First-principles data

NaLiRaSnSe4 (I-4), -0.8% equibiaxial strain in (001) / DD-r2SCANH / onset of strong absorption (10 per μm): 4.037 eV / reflectance at 589 nm: 15.02 % / refractive index at 589 nm: 2.266 / extinction coefficient at 589 nm: 0.000 / refractive index at 193 nm: 2.671 / extinction coefficient at 193 nm: 1.722
CaLaAuCu (F-43m) / SCAN+rVV10 / density of states within about 0.2 eV of the Fermi level: 0.647 states/eV per atom / mean Fermi velocity: 5.105 10⁵ m/s
Cu2GeS3 (Imm2), +1.5% equibiaxial strain in (001) / r²SCAN / volume: 18.5 Å³/atom
Ir3Pd5 (P4/mmm) / RPA@r2SCAN / formation energy: 0.14 eV/atom
BaSrCd4O6 (C2/m), lattice parameters set to BaSrCa4O6 values / GW (G0W0@HSE06) / calculated band gap: 2.15 eV
Cs2LiCrH6 (P-3m1), ferromagnetic (10-11) planes stacked antiferromagnetically / vdW-DF2 / calculated band gap: 2.65 eV
Pb2RuTaO6 (P4/mmm) / SevenNet-l3i5 (machine-learned potential) / bulk modulus: 166 GPa
HfTaW2O8 (C2/m) / r²SCAN / formation energy: -2.54 eV/atom